amorphous mixed oxide of indium, gallium and zinc in the atomic proportions 2:2:1, O atom (bonded to 1 In, 1 Ga and 1 Zn; 2.97 Å from the defect) at interstitial H (charge -1; as H on metal; nearest metals Zn at 1.6 Å, In at 1.9 Å, In at 3.0 Å, Zn at 3.3 Å and Zn at 3.3 Å) by r2SCAN (remark: not checked against measurements; a learned potential made the glass; usually not the lowest form at this charge; includes a lasting rearrangement of the glass; without the cell's charged background, about 0.2 eV higher per unit of positive charge; with the core hole its sign may differ) => initial-state contribution to the O 1s binding energy shift from the average over O atoms in the defect-free film -0.35 eV, initial-state O 1s core-level shift (CLS) from the same atom's binding energy in the pristine structure -0.01 eV